Computed values

With PBEsol on HSE06 geometries, we obtain for the Zn–N complex (Zn_In–N_O) in c-diindium trioxide (charge -1, spin 1/2, on the In site with 6 O at a mean 2.19 Å, about C1 symmetry, nucleus: In with 5 O at 2.15 to 2.28 Å and 1 N at 2.16 Å, 2.16 Å from the atom with the most spin) (remark: the isotropic part lacks core polarization) an isotropic hyperfine coupling constant a_iso for ¹¹⁵In of -190 MHz and an axial component of the ¹¹⁵In hyperfine tensor, (A∥ − a_iso)/2 of -2.69 MHz.

With hybrid DFT (HSE06), we obtain for the Si–P complex (Si_In–P_In) in indium monophosphide (charge +2, spin 1/2, about Cs symmetry, nucleus: In with 4 P at 2.54 to 2.63 Å, 6.7 Å from the atom with the most spin) (remark: the isotropic part lacks core polarization) an isotropic hyperfine coupling constant a_iso for ¹¹⁵In of 125 MHz and an axial component of the ¹¹⁵In hyperfine tensor, (A∥ − a_iso)/2 of 12.2 MHz.

With r2SCAN on HSE06 geometries, we obtain for the Zn–Hf complex (Zn_Ga–Hf_In) in indium gallium zinc oxide (P2/m) (Ga and Zn ordered in rows, charge +1, spin 1/2, on the In site with 6 O at a mean 2.19 Å, about Cs symmetry, nucleus: In with 6 O at 2.15 to 2.25 Å, 3.14 Å from the atom with the most spin) (remark: the isotropic part lacks core polarization) an isotropic hyperfine coupling constant a_iso for ¹¹⁵In of -15.5 MHz and an axial component of the ¹¹⁵In hyperfine tensor, (A∥ − a_iso)/2 of -0.34 MHz.

With hybrid DFT (HSE06), we obtain for the Li–In complex (Li_Ga–In_Ga) in monoclinic gallium sesquioxide (charge -1, spin 1/2, on the Ga site with 4 O at a mean 1.84 Å and the Ga site with 6 O at a mean 2.00 Å, about C1 symmetry, nucleus: In with 6 O at 2.06 to 2.21 Å, part of the defect, 2.17 Å from the atom with the most spin) (remark: the isotropic part lacks core polarization) an isotropic hyperfine coupling constant a_iso for ¹¹⁵In of -101 MHz and an axial component of the ¹¹⁵In hyperfine tensor, (A∥ − a_iso)/2 of -3.21 MHz.

Calculations on In on the Zr site (In_Zr) in m-zirconium(IV) oxide (charge 0, spin 1/2, about C1 symmetry, nucleus: In with 6 O at 2.10 to 2.36 Å, part of the defect, 2.5 Å from the atom with the most spin) with hybrid DFT (HSE06) (remark: a lower, rearranged state exists; the isotropic part lacks core polarization) yield an isotropic hyperfine coupling constant a_iso for ¹¹⁵In of -128 MHz and an axial component of the ¹¹⁵In hyperfine tensor, (A∥ − a_iso)/2 of 2.53 MHz.

Calculations on In on Hf's site next to S on O's site in monoclinic HfO2 (P21/c) (charge 0, spin 1/2, on the O site with 3 Hf at a mean 2.08 Å, about C1 symmetry, nucleus: In with 5 O at 2.07 to 2.38 Å and 1 S at 2.36 Å, part of the defect, 2.36 Å from the atom with the most spin) with hybrid DFT (HSE06) (remark: this charge is never the stable one; the isotropic part lacks core polarization) yield an isotropic hyperfine coupling constant a_iso for ¹¹⁵In of 51.6 MHz and an axial component of the ¹¹⁵In hyperfine tensor, (A∥ − a_iso)/2 of 9.80 MHz.